Crystal; Space group; System; Method; Average displacement of first-nearest-neighbor atoms away from the defect site [Å]; Greatest distance moved by any host atom [Å]
CoPtNi3Al5; P4mm; neutral Co-on-Al antisite (site 5 of 5), 40-atom cell; DFT (r2SCAN); -0.009; 0.030